β-silicon carbide, nearest-neighbor C_{Si}–C_{Si} pair, ground-state configuration in each charge state / DD-r²SCAN (remark: not checked against measurements) / relaxation volume of the defect with charge +1, electron chemical potential at the VBM: -15.5 Å^3 / trace of the relaxation volume tensor for q = +1, E_F at the CBM: -15.8 Å^3 / lowest (most negative or least positive) strain derivative of the formation energy among defect orientations, (001) biaxial tension, charge state +1, Fermi level at the valence band maximum: 261 meV/% / (dE_f/dε_∥)_max over orientations, (001) biaxial strain, tension positive, q = +1, E_F = E_VBM: 327 meV/% / dE_f/dε for uniaxial stress ∥ [110] (ε > 0 in tension, q = +1, E_F = E_VBM, min. over orientations): 72 meV/% / upper limit over orientations of the formation energy vs. tensile strain slope, uniaxial stress along [110], charge +1, Fermi energy at the valence band edge: 225 meV/%
α-aluminium oxide (space group R-3c), nearest-neighbor La_{Al}–C_{Al} pair, ground-state configuration in each charge state / HSE (remark: not checked against measurements) / relaxation volume of the defect with charge +1, electron chemical potential at the VBM: 20.0 Å^3 / trace of the relaxation volume tensor for q = +1, E_F at the CBM: 28.2 Å^3 / slope of defect formation energy vs. (001) biaxial tensile strain, charge state +1, Fermi level at VBM: -404 meV/% / dE_f/dε for uniaxial stress ∥ [100] (ε > 0 in tension, q = +1, E_F = E_VBM, min. over orientations): -177 meV/% / upper limit over orientations of the formation energy vs. tensile strain slope, uniaxial stress along [100], charge +1, Fermi energy at the valence band edge: -111 meV/%
m-hafnium dioxide, nearest-neighbor Nb_{Hf}–Lu_{Hf} pair, ground-state configuration in each charge state / DD-r²SCAN (remark: not checked against measurements) / relaxation volume of the defect with charge -1, electron chemical potential at the VBM: 4.6 Å^3 / trace of the relaxation volume tensor for q = -1, E_F at the CBM: 3.4 Å^3
beta-gallia (space group C2/m), nearest-neighbor Li_{i}–Be_{Ga} pair, ground-state configuration in each charge state / DD-r²SCAN (remark: not checked against measurements) / relaxation volume of the defect with charge +1, electron chemical potential at the VBM: 1.8 Å^3 / trace of the relaxation volume tensor for q = +1, E_F at the CBM: 9.0 Å^3